Calculated properties

- bare TiN(100), reaction [CH3O]* + Mo(CO)6 → [CH3O]Mo(CO)5* + CO at a full inhibitor layer of trimethoxy(propyl)silane (bound by Si(nPr)(OMe)3 → SiC5H13O2* + CH3O*; 1.7 per nm²), less one molecule per cell,, 1.78 nm² cell, gas at 10 Pa: transition-state theory on optB88-vdW//r2SCAN+rVV10 (remark: not checked against measurements; an upper limit; other bonds change too; with estimated vibrations) lg(r$_{net}$ / s⁻¹) per site, competing pathways excluded, T = 150 °C 4.2, lg(r$_{net}$ / s⁻¹) per site, competing pathways excluded, T = 250 °C 4.1, lg(r$_{net}$ / s⁻¹) per site, competing pathways excluded, T = 350 °C 4.1